AsHgMoPSe2 (space group P3m1, no. 156) / DD-RSH-CAM with spin-orbit coupling / theoretical excess of the least direct gap over the band gap by DD-RSH-CAM: 0.00 eV